Calculated properties

cubic Li₂CdSn [F-43m] was studied in r²SCAN, where its mean density of states in a window of roughly ±0.2 eV centred on EF equals 0.049 states/eV per atom.
Within GGA-PBEsol, orthorhombic PbCdSn₂Te₄ [Pmmm] is found to have an average volume per atom of 30.6 Å3/atom.
Within AM05, rhombohedral Li₃NbSeTe₃ [R3m] is found to have a calculated direct band gap of 0.317 eV.
rhombohedral LaPdCu₂ [R3m] was studied in r2SCAN+D3(BJ)-ATM, where its average volume per atom equals 19.1 Å3/atom.
Within r²SCAN, triclinic Pb₄S₃O₅ [P1] is found to have an average volume per atom of 18.0 Å3/atom.
Within GGA-PBEsol, monoclinic Li₂CdThTe₄ [P2/m] (remark: without LO-TO splitting) is found to have a highest phonon wavenumber at q = 0 (without LO–TO splitting) of 270 cm⁻¹.
orthorhombic Hf₃Ru₆In₂Ga [Immm] was studied in MACE-MPA-0 (machine-learned potential), where its ΔEf equals -0.50 eV atom⁻¹.
Within LDA, hexagonal Ag₂NiSi [P6₃/mmc] is found to have a ΔEf of -0.04 eV atom⁻¹.